First-principles data

1. Ti7C3N4 in R-3m: v2-sregTM D(E) averaged from about 0.4 eV below to about 0.4 eV above EF 0.328 states/eV per atom
2. tetragonal intermetallic Ir4Cu in I4/m, No. 87: HSE06 D(E) averaged from about 0.4 eV below to about 0.4 eV above EF 0.636 states/eV per atom, shear modulus (VRH average) 185.2 GPa, VRH Young's modulus 469.7 GPa, C11 542.9 GPa, C12 233.7 GPa, C13 239.7 GPa